Computed values

With HSE06, we obtain for trigonal BaGe2SrZn2 (No. 164) a theoretical band-gap energy of 0.00 eV.

Calculations on cubic InNbRu2 (No. 225) with r2SCAN yield an imaginary part of the interband dielectric function at 0.5 eV of 8.5, an imaginary part of the interband dielectric function at 0.75 eV of 9.6, an imaginary part of the interband dielectric function at 1 eV of 14, an imaginary part of the interband dielectric function at 1.25 eV of 20, an imaginary part of the interband dielectric function at 1.5 eV of 22 and an imaginary part of the interband dielectric function at 2 eV of 29.